DFT results

| crystal | space group | system | theory | work function Φ [eV] |
|---|---|---|---|---|
| HoMgSn | #139 | (1 0 1) face, outermost layer Ho, subsurface Sn | r²SCAN | 2.94 |
| AuMg2Sr | #63 | (1 0 0) face, outermost layer AuMg2Sr, subsurface AuMg2Sr | r²SCAN | 3.13 |
| Al16Pt7Zr6 | #225 | (1 0 0) face, outermost layer 4 Al, subsurface Zr4Pt3 | r²SCAN | 4.25 |
| SiSn3Zr5 | #193 | (0001) face, outermost layer Zr (out of Zr2Si), subsurface Zr3Sn3 | r²SCAN | 3.34 |
| Fe2P-type GePt2 | - | (11-21) face, outermost layer Ge, subsurface Pt | r²SCAN | 5.14 |
| LiMgPdSn-type CoCrFeGa | - | (1 1 1) face, outermost layer a half layer of Fe, subsurface Ga | r²SCAN | 4.00 |
| L12 NbRu3 | - | (1 0 0) face, outermost layer NbRu, subsurface 2 Ru | r²SCAN | 4.76 |
| MnScSi2 | #55 | (0 0 1) face, outermost layer 4 Si, subsurface 2 Si | r²SCAN | 4.91 |